Computed values

crystal & space group & functional & result \\
\hline
LiLa2NbO6 & P21/c & the study of doping limits (r2SCAN, against HSE06's band edges) & p-type doping limit above the valence-band top 1.76 eV; n-type doping limit below the conduction-band bottom 0.76 eV \\
Na3MgSbS & P4/nmm & the study of doping limits (r2SCAN+rVV10, against HSE06's band edges) & p-type doping limit above the valence-band top 0.42 eV; n-type doping limit below the conduction-band bottom 0.02 eV; higher doping limit 0.42 eV \\
CdSb2O6 & No. 162 & the study of doping limits (r2SCAN, against HSE06's band edges) & p-type doping limit above the valence-band top 1.71 eV; n-type doping limit below the conduction-band bottom -1.11 eV \\
CuBS2 & Pna21 & the study of doping limits (r2SCAN, against HSE06's band edges) & p-type doping limit above the valence-band top -0.57 eV; n-type doping limit below the conduction-band bottom 1.95 eV \\
Sr2Au3TaO6 & P6322 & the study of doping limits (r2SCAN, against HSE06's band edges) & p-type doping limit above the valence-band top 0.36 eV; n-type doping limit below the conduction-band bottom 1.64 eV \\
Ba2MgH6 & No. 164 & the study of doping limits (r2SCAN, against HSE06's band edges) & p-type doping limit above the valence-band top 2.14 eV; n-type doping limit below the conduction-band bottom 0.16 eV; higher doping limit 2.14 eV \\
CuInSnS4 thiospinel & No. 74 & the study of doping limits (r2SCAN+rVV10, against HSE06's band edges) & p-type doping limit above the valence-band top 0.63 eV; n-type doping limit below the conduction-band bottom -0.25 eV \\
GaRuCl5 & No. 15 & the study of doping limits (r2SCAN, against HSE06's band edges) & p-type doping limit above the valence-band top -0.27 eV; n-type doping limit below the conduction-band bottom 1.85 eV; higher doping limit 1.85 eV \\
CsYS2 & No. 166 & the study of doping limits (r2SCAN, against HSE06's band edges) & p-type doping limit above the valence-band top -0.07 eV; n-type doping limit below the conduction-band bottom -0.67 eV \\
zinc blende aluminum antimonide & - & the study of doping limits (r2SCAN+rVV10, against HSE06's band edges) & p-type doping limit above the valence-band top -0.57 eV; n-type doping limit below the conduction-band bottom -0.01 eV \\
Mg3PN & No. 62 & the study of doping limits (r2SCAN, against HSE06's band edges) & p-type doping limit above the valence-band top 0.17 eV; n-type doping limit below the conduction-band bottom -0.08 eV \\
BaY2Te4 & Pnma & the study of doping limits (r2SCAN+rVV10, against HSE06's band edges) & p-type doping limit above the valence-band top -0.68 eV; n-type doping limit below the conduction-band bottom -0.86 eV \\
KZnP & No. 198 & the study of doping limits (r2SCAN, against HSE06's band edges) & p-type doping limit above the valence-band top 0.04 eV; n-type doping limit below the conduction-band bottom 0.15 eV \\
vacancy-ordered double perovskite Cs2SnCl6 & Fm-3m & the study of doping limits (r2SCAN+rVV10, against HSE06's band edges) & p-type doping limit above the valence-band top 0.39 eV; n-type doping limit below the conduction-band bottom -0.54 eV \\
NaYO2 & R-3m & the study of doping limits (r2SCAN, against HSE06's band edges) & p-type doping limit above the valence-band top 1.13 eV; n-type doping limit below the conduction-band bottom 1.29 eV \\
CuAlI4 & No. 82 & the study of doping limits (r2SCAN, against HSE06's band edges) & p-type doping limit above the valence-band top -0.06 eV; n-type doping limit below the conduction-band bottom 2.32 eV \\
Sr3Sn4Se7 & No. 5 & the study of doping limits (r2SCAN+rVV10, against HSE06's band edges) & p-type doping limit above the valence-band top -0.49 eV; n-type doping limit below the conduction-band bottom 0.55 eV \\
BaMg2Sb2 & P-3m1 & the study of doping limits (r2SCAN+rVV10, against HSE06's band edges) & p-type doping limit above the valence-band top -0.14 eV; n-type doping limit below the conduction-band bottom -0.55 eV \\
CuGaI4 & No. 82 & the study of doping limits (r2SCAN, against HSE06's band edges) & p-type doping limit above the valence-band top -0.09 eV; n-type doping limit below the conduction-band bottom 1.45 eV \\
Na4ZnO3 & C2/m & the study of doping limits (r2SCAN, against HSE06's band edges) & p-type doping limit above the valence-band top 1.24 eV; n-type doping limit below the conduction-band bottom -0.13 eV \\
Rb2ZnO2 & Ibam & the study of doping limits (r2SCAN, against HSE06's band edges) & p-type doping limit above the valence-band top 0.13 eV; n-type doping limit below the conduction-band bottom 0.70 eV \\
KYTe2 & R-3m & the study of doping limits (r2SCAN+rVV10, against HSE06's band edges) & p-type doping limit above the valence-band top -0.35 eV; n-type doping limit below the conduction-band bottom -0.75 eV \\
spinel Y2CdSe4 & - & the study of doping limits (r2SCAN+rVV10, against HSE06's band edges) & p-type doping limit above the valence-band top 0.23 eV; n-type doping limit below the conduction-band bottom -0.81 eV \\
NaInSe2 & No. 166 & the study of doping limits (r2SCAN+rVV10, against HSE06's band edges) & p-type doping limit above the valence-band top 0.30 eV; n-type doping limit below the conduction-band bottom -0.12 eV \\